Computed values

AsP in #160
functional: r2SCAN+D3(BJ)
remark: doubtful: it includes the strain energy of another functional's geometry
ΔH_mix from the R-3m end members As and P: 43.77 meV per atom

corundum-type In2O3 (0001) surface, 9.7 Å slab
functional: HSE06@PBE
electron affinity (EA): 4.9 eV
expt.: In2O3 (Ia-3): electron affinity 4.5 eV

Hf2RuNi in Fm-3m, (110) surface, 9.1 Å film
functional: DFT (PBE)
average nearest-neighbor distance: 2.693 Å
slab thickness between the outermost nuclei: 6.900 Å
shortest interatomic distance: 2.618 Å

beta-GaS in #194, 2D sheet, 2-layer
functional: HSE06@PBE
calculated minimum direct energy gap: 3.103 eV
expt.: bulk GaS (P63/mmc): smallest direct gap 2.8 eV (298 K, approximate one-photon absorption edge)

ordered Ga0.6Al0.4P0.8As0.2 (100) surface in #44, 5.9 Å slab
functional: HSE06@PBE
calculated VBM–CBM gap: 1.1 eV

Ag, (111) film, about 9 Å thick, with Cu for the outermost Ag
functional: DFT-LDA
density of states N(E) averaged over approximately EF ± 0.2 eV: 0.302 states/eV per atom

ordered Cd0.2Zn0.8S0.2Se0.8 (100) surface in #44, 4.1 Å slab
functional: HSE06@PBE
ionisation energy: 6.6 eV

Bi2Se3 (100) surface in #62, 11.7 Å slab
functional: DFT (PBE)
remark: doubtful: it includes the strain energy of another functional's geometry
surface formation energy: 0.0 J/m²

IrRhAl2 in #123, neutral vacant Al site, 32-atom supercell
functional: DFT (PBEsol)
density of states N(E) averaged over approximately EF ± 0.4 eV: 0.167 states/eV per atom

VMoN2 (11-20) surface in #187, 4.2 Å slab
functional: optB88-vdW
electron work function: 4.4 eV

TiMo3C3N in #156
functional: MACE-MPA-0 (machine-learned potential)
formation energy: -0.2 eV/atom

LaNiSi2 (001) surface in #63, 4.1 Å slab
functional: DFT (PBE)
surface formation energy: 1.3 J/m²

AlB3N4, 2D sheet
functional: SevenNet-l3i5 (machine-learned potential)
mean 2D Young's modulus: 177.5 N/m

Bi3YLu2O9 in #157
functional: SevenNet-0 (machine-learned potential)
mean atomic volume: 14 Å³ per atom

TiNb3Mo2C3 in #156, N at the C position (next to 3 Mo and 3 Nb), with 16.7% nitrogen
functional: DFT (PBE)
density of states N(E) averaged over approximately EF ± 0.4 eV: 0.553 states/eV per atom

TiPtSi in #216, neutral vacant Pt site, pure-element reservoirs, 24-atom supercell
functional: PET-OMat-S (machine-learned potential)
E_form: 3.4 eV

NiCu3 (11-20) surface in #166, 5.0 Å slab
functional: DFT (PBE)
net magnetization: 0.1 μ_B/atom

ordered AgIn0.5Ga0.5Te2 in #82
functional: DFT-LDA
theoretical density: 6.205 g cm⁻³
average nearest-neighbor distance: 2.663 Å
cell length a: 6.277 Å
c-axis lattice parameter: 12.37 Å
average nearest-neighbor distance around In (CN = 4): 2.783 Å
average nearest-neighbor distance around Ga (CN = 4): 2.620 Å

ordered W0.5Mo0.5SO, 2D sheet
functional: TPSS
remark: doubtful: it includes the strain energy of another functional's geometry
E_mix (reference: WMoO4 and WMoS4 sheets of the same type): 43.49 meV per atom

Na2CrO4 in Cmcm
functional: DFT (r2SCAN)
remark: doubtful
me*: 3.40 m0

GaAl2 (001) surface in #15, 11.5 Å slab
functional: PBE+D4
remark: doubtful
density of states N(E) averaged over approximately EF ± 0.2 eV: 0.558 states/eV per atom

InScGaAlO6 in #146
functional: DFT-LDA
formation energy: -2.8 eV/atom

BiInO3 in Pnma, (100) surface, 6.1 Å film
functional: DFT (PBEsol)
calculated VBM–CBM gap: 1.7 eV

Mg3Zn2O5 in C2/m, (100) surface, 17.5 Å film
functional: rigid-ion Morse (force field)
surface formation energy: 2.8 J/m²

cubic RbBH4 (001) surface in #216, 17.4 Å slab
functional: hybrid DFT (HSE06)
calculated minimum direct energy gap: 6.742 eV

CuPt-ordered Ga2AsSb in R3m
functional: DFT (PBEsol)
remark: doubtful
density of states N(E) averaged over approximately EF ± 0.2 eV: 0.026 states/eV per atom

ScGa2AlO6 in #146, N at the O position (site 2 of 2), with 16.7% nitrogen
functional: DFT-LDA
calculated widest gap in the density of states around EF: 3.012 eV
calculated E_gap (HOMO-LUMO): 0.065 eV

orthorhombic PbF2 (001) surface, 11.5 Å slab
functional: DFT (r2SCAN)
surface formation energy: 0.3 J/m²

Ta5NbN6 (10-10) surface in #189, 13.5 Å slab
functional: MACE-MPA-0 (machine-learned potential)
surface formation energy: 2.4 J/m²

LaSbTe (100) surface in #129, 6.5 Å slab
functional: DFT (PBE)
remark: doubtful: it includes the strain energy of another functional's geometry
surface formation energy: 0.9 J/m²

Cu2H in #12, neutral vacant H site, 36-atom supercell
functional: DFT (r2SCAN)
average outward relaxation of the first-neighbor shell around the defect: -0.042 Å
greatest distance moved by any host atom: 0.049 Å

CuFeTi2O6 in R3, neutral Ti vacancy (site 1 of 2), 40-atom cell
functional: DFT (PBEsol)
remark: doubtful: the moment doesn't fit the electron count, so bands are partly filled on this k-mesh
calculated widest gap in the density of states around EF: 0.241 eV